Computed values

clean Si(001) 2×1, reaction SnH4(g) → SnH3* + H* (dissociative adsorption) at the two atoms of one dimer (bare Si and bare Si), 2.36 nm² simulation cell
functional: r2SCAN+rVV10
remark: not checked against measurements
adsorption energy before reaction (negative if bound): -0.70 eV
reaction energy (from the separated reactants to the product): -2.60 eV

rutile (titanium dioxide), substitutional gadolinium impurity at the titanium site, under the most favourable growth conditions for the dopant, Δμ_Gd = -8.39 eV and Δμ_Ti = -7.76 eV relative to the elemental phases
functional: r2SCAN with HSE06 band edges
remark: the guest's 4f shell is frozen; not checked against measurements
formation energy with Fermi level at valence band top (charge +1): 2.64 eV
formation energy with Fermi level at valence band top (charge -1): 3.69 eV
formation energy with Fermi level in mid gap: 2.01 eV

wurtzite AlN doped with 25% Gd on the cation sites, stress-free, Al36Gd12N48 SQS supercell, one configuration, monodomain
functional: LDA
remark: not checked against measurements
elastic constant C11: 275 GPa
elastic constant C12: 133 GPa
elastic constant C13: 121 GPa
elastic constant C33: 262 GPa
elastic constant C44: 77 GPa

gas-phase dissociation HfEt(NMe2)2 → HfEt(NMe2) + NMe2
functional: B2GP-PLYP-D3(BJ)//ωB97X-D3(BJ)
remark: not checked against measurements; the spin-orbit correction may lower a closed shell slightly too much
bond dissociation energy at 0 K: 3.88 eV

extra Sr atom in organosilicate glass (SiCOH) with CH2 as a quarter of its bridges, charge +1, Fermi level at the gap centre, ⟨lowest-energy site⟩ averaged over the simulation cells
functional: r2SCAN+rVV10 on r2SCAN geometries
remark: not checked against measurements; the glass is a bond-switching model
solution energy (against bulk Sr): -0.51 eV
solution energy (against a free Sr atom): -2.49 eV

reaction SiH2Br* → SiH2* + Br* on C54-TiSi2(131)
functional: non-spin-polarized r2SCAN+rVV10//rev-vdW-DF2 in VASP
remark: the same calculation in rev-vdW-DF2 missed its lab check; these minima needn't be the lowest
forward barrier from the local minimum just before the transition state: 0.026 eV
reverse barrier from the local minimum just after the transition state: 0.499 eV

exit-channel complex of the gas-phase TiF4 + Al(C2H5)3 → Ti(C2H5)F3 + Al(C2H5)2F ligand exchange, spin singlet
functional: PW6B95-D3(BJ)//ωB97X-D3(BJ)
remark: not checked against measurements
enthalpy at 298 K relative to the separated reactants: -152.5 kJ/mol

CH2N* → CH2* + N* on Al/Sc-terminated Al3Sc(111)
functional: optB88-vdW//rev-vdW-DF2
remark: not checked against measurements
reaction energy (each species adsorbed separately): -0.86 eV

a-InGaZnO4 obtained at a quenching rate of 3 K ps⁻¹, O atom (bonded to 2 In, 1 Ga and 1 Zn; 2.95 Å from the defect) at interstitial H (charge +1; as a hydroxyl; nearest metals Ga at 2.5 Å, Zn at 2.7 Å, Zn at 2.7 Å, In at 2.8 Å and Zn at 2.8 Å)
functional: r²SCAN
remark: such values missed their lab check; a learned potential made the glass
quadrupole coupling C_Q of ¹⁷O: 4.22 MHz
field-gradient asymmetry η: 0.37

α-gallium nitride, substitutional tantalum impurity at the gallium site, N↑ − N↓ equivalent to 0 μB at q = +2 and 1 μB at q = +1
functional: DD-r2SCAN
remark: such values missed their lab check
relaxation energy (charge +2, from the geometry of charge +1): 0.70 eV
Huang Rhys factor (charge +2, from the geometry of charge +1): 15
effective phonon energy (charge +2, along the +2/+1 configuration coordinate): 41 meV
relaxation energy (charge +1, from the geometry of charge +2): 0.64 eV
Huang Rhys factor (charge +1, from the geometry of charge +2): 15
effective phonon energy (charge +1, along the +2/+1 configuration coordinate): 38 meV

m-ZrO2(-111), clean surface, reaction Zr* + NbF5(g) → [1 Nb in Zr's place, with 1 F adsorbed]* + ZrF4(g) at a top Zr atom (originally bonded to 6 O), in-plane supercell area: 1.33 nm2
functional: RPBE//r2SCAN+rVV10
remark: not checked against measurements
reaction energy of the conversion: -0.52 eV

(0001) surface of GaN with hydrogen coverage outside the reaction site and a single aluminum atom in the nearest like top-layer position not bonded to that site, reaction NH2* + H* → NH3(g) (recombinative desorption) at two neighbouring top atoms (Ga-NH2 and Ga-H), three out of four top-layer atoms carry H, 1.05 nm² simulation cell
functional: transition-state theory on rev-vdW-DF2//r2SCAN+rVV10
remark: r2SCAN+rVV10 missed its lab check on barriers; the products lie above the transition state; the surface rearranged as it relaxed
log10 of the rate constant of crossing the barrier in s⁻¹ (from the start of the path, 700 °C): 6.4
log10 of the rate constant of crossing the barrier in s⁻¹ (from the start of the path, 900 °C): 7.7
log10 of the rate constant of crossing the barrier in s⁻¹ (from the start of the path, 1100 °C): 8.6

otherwise H-covered Ge(110), reaction H2Se(g) → SeH* + H* (dissociative adsorption) at two bonded surface atoms (bare Ge and bare Ge), 1.36 nm² cell
functional: HSE06-D3(BJ)//r2SCAN+rVV10 with a ωB97M-V cluster correction
remark: r2SCAN+rVV10 missed its lab check on barriers
activation barrier (from the adsorbed state): 0.48 eV
transition-state energy (relative to the separated reactants): -0.30 eV
reverse barrier: 1.84 eV

MoH2Cp adsorbed on Mo(110)
functional: rev-vdW-DF2
net Bader charge on the adsorbate: -0.54 e
work function change on adsorption (one adsorbate per 1.12 nm²): -0.52 eV
highest harmonic wavenumber of the adsorbate: 3156 cm-1

gas-phase dissociative ionization e⁻ + YHEt2 → YHEt⁺ (rearranged) + C2H5 + 2 e⁻
functional: B2GP-PLYP-D3(BJ)//ωB97X-D3(BJ)
remark: not checked against measurements
thermochemical threshold energy at 0 K: 8.34 eV

amorphous multicomponent oxide with In, Ga and Zn cations in a mole ratio of 2:2:1, O atom (bonded to 1 In and 2 Ga; 2.11 Å from the defect) at interstitial H (charge -1; as a hydroxyl; nearest metals Zn at 2.5 Å, Ga at 2.5 Å, In at 2.7 Å, Ga at 2.8 Å and Ga at 2.8 Å)
functional: r²SCAN
remark: not checked against measurements; a learned potential made the glass; metals trap two of the electrons, and in HSE06 such forms are almost never as stable as charge +1; without the cell's charged background, about 0.2 eV higher per unit of positive charge; with the core hole its sign may differ
initial-state O 1s binding-energy shift (relative to its element's mean in the defect-free film): -0.29 eV
initial-state O 1s binding-energy shift (relative to the same atom without the defect): -0.05 eV

(CH3)2NNH2* fragmentation step giving N(CH3)2* + NH2* on an Cu(111) slab
functional: harmonic transition-state theory on RPBE//rev-vdW-DF2
remark: the reactant is unbound in this method, so this means little
log10 of the forward rate constant in s⁻¹ (200 °C): 5.9
log10 of the forward rate constant in s⁻¹ (300 °C): 7.3
log10 of the forward rate constant in s⁻¹ (400 °C): 8.3

reaction CHC* → CH* + C* on Ru(0001) precovered with 3.9 CO per nm², periodic surface cell of 1.02 square nanometres
functional: RPBE//rev-vdW-DF2
activation barrier from the adsorbed reactant: 1.00 eV
reverse activation barrier from the separately adsorbed products: 1.12 eV
energy of the transition state less that on the clean surface, both relative to the gas: 0.25 eV

amorphous Al2O3 with 7.2 OH per nm², reaction O-H* + MoOCl4 → O-MoOCl3* + HCl at a full inhibitor layer of bis(dimethylamino)dimethylsilane (bound by SiMe2(NMe2)2 + H* → SiC4H12N* + C2H7N; 1.8 per nm²), less one molecule per cell,, 1.11 nm² cell
functional: r2SCAN+rVV10
remark: one patch of a glass that a learned potential made; the slab has a lower form
Bader charge of the reacting O atom at the transition state: -1.25 e
Bader charge of the reacting H atom at the transition state: 0.53 e
Bader charge of the reacting Mo atom at the transition state: 2.50 e
Bader charge of the reacting Cl atom at the transition state: -0.62 e

hydrogen interstitial close to the amorphous Al2O3/amorphous In3GaZn2O8 interface, 3.2 Å from interface 1 in a-Al2O3, bonded to 1 O for q = +1 and to 2 Al + 1 Zn for q = -1
functional: HSE06
remark: one site in one model; this method missed its lab check
isotropic H-1 hyperfine coupling of the atom with the most spin (charge state 0): 1344.0 MHz

unsupported (010) nanosheet comprising 6 cationic layers of m-HfO2 (P21/c), H2O adsorbed on both faces, 3 per 26 Å² on each
functional: r2SCAN on r2SCAN+rVV10 geometries
remark: not checked against measurements
energy relative to the bulk monoclinic (P21/c) phase and free H2O at 0 K: -163.5 meV per cation

dissociation of adsorbed Al(N(CH3)2)2(Cp) into adsorbed Al(N(CH3)2)2 and adsorbed Cp on Al/Ni-terminated NiAl(110)
functional: rev-vdW-DF2
Al-C distance in the transition state (breaking bond): 2.81 Å
magnitude of the transition state's imaginary frequency (rigid slab): 119 cm-1
net Bader charge on the adsorbate in the transition state: -0.24 e
zero-point correction to the forward barrier: -0.08 eV

ion-pair production in the gas phase (e + TeO2F → TeOF⁺ + O⁻ + e)
functional: r2SCAN-D4//ωB97X-D3(BJ)
remark: not checked against measurements
thermochemical threshold energy at 0 K: 10.64 eV

unsupported (111) nanosheet comprising 8 cationic layers of m-Hf0.5Zr0.5O2 (P21/c), Hf and Zr ordered on alternating planes, unpassivated
functional: r2SCAN+rVV10
remark: not checked against measurements; the k-mesh can miss a band edge
ionisation energy (mean of both faces): 7.13 eV
electron affinity (mean of both faces): 2.98 eV
calculated band gap (counting any surface states): 4.2 eV